Computed values

cubic lithium tungstate [#227], (001) plane strained biaxially by +2.4%
functional: optB88-vdW
E(ε) − E(0): 3.823 meV atom⁻¹
average in-plane stress (tensile positive): 2.199 GPa

trigonal ZrHf2SSe5 [#156], (0001) plane strained biaxially by +1%
functional: PBE+D3(BJ)
E(ε) − E(0): 2.026 meV atom⁻¹
average in-plane stress (tensile positive): 1.385 GPa

rhombohedral NiRu3Y2 [#166], +3% equibiaxial strain in (11-20), other strain components zero
functional: PET-OMAD-S (machine-learned potential)
E(ε) − E(0): 28.50 meV atom⁻¹
average in-plane stress (tensile positive): 8.499 GPa

rhombohedral ordered Hf0.5Zr0.5NiSn [#160], uniaxially strained by +2% along [0001], zero transverse strain
functional: PET-MAD-S 1.6+D3(BJ) (machine-learned potential)
E(ε) − E(0): 4.707 meV atom⁻¹
uniaxial tensile stress (negative in compression): 3.982 GPa

berthierite (FeSb2S4), uniaxially strained by -2.4% along [100], zero transverse strain
functional: PBEsol
remark: doubtful
E(ε) − E(0): 3.337 meV atom⁻¹
uniaxial tensile stress (negative in compression): -2.448 GPa

In3As2Sb [P1], +0.75% biaxial strain in the (010) plane
functional: LDA
E(ε) − E(0): 1.105 meV atom⁻¹
average in-plane stress (tensile positive): 0.786 GPa

InAlP2 [P-4m2], +1% uniaxial strain along [001]
functional: GFN1-xTB (tight binding)
E(ε) − E(0): 0.379 meV atom⁻¹
uniaxial tensile stress (negative in compression): 0.511 GPa

monoclinic AlSc5N6 [#12], (001) plane strained biaxially by -1.5%
functional: PBEsol
E(ε) − E(0): 7.587 meV atom⁻¹
average in-plane stress (tensile positive): -7.550 GPa

Au2Pb [Fd-3m], +3.6% biaxial strain in the (110) plane, other dimensions held
functional: PBEsol
E(ε) − E(0): 34.71 meV atom⁻¹
average in-plane stress (tensile positive): 6.628 GPa

hexagonal Mo3TiN4 [#187], +1.6% [11-20] uniaxial strain
functional: MACE-MPA-0 (machine-learned potential)
E(ε) − E(0): 3.582 meV atom⁻¹
uniaxial tensile stress (negative in compression): 7.189 GPa

orthorhombic TaScBa2O6 [#25], +3% [100] uniaxial strain
functional: MACE-MPA-0 (machine-learned potential)
E(ε) − E(0): 8.945 meV atom⁻¹
uniaxial tensile stress (negative in compression): 6.345 GPa

24R-silicon carbide, +1.5% [0001] uniaxial strain
functional: LDA
E(ε) − E(0): 3.840 meV atom⁻¹
uniaxial tensile stress (negative in compression): 8.032 GPa